Calculated properties

When fcc Co (AFM stacking of FM (001) layers) is calculated with r²SCAN, the net moment is 0.00 μB/atom. When Co (fcc, Fm-3m) is measured, the saturation moment per atom is 1.751 μB (extrapolated from measurements above the hcp-fcc transformation).

We ran PBE on wolframite-type WNiO4 (under uniaxial strain of +2.4% in the [100] direction, other dimensions fixed) and found that its net moment is 0.33 μB/atom.

When MnPtSe2 (space group P-3m1) (on the lattice of MnPtTe2) is calculated with SCAN, the net moment is 0.00 μB/atom.

When CrVO4-type PVO4 (space group Cmcm, no. 63) is calculated with WC (remark: not the ground state), the net moment is 0.33 μB/atom.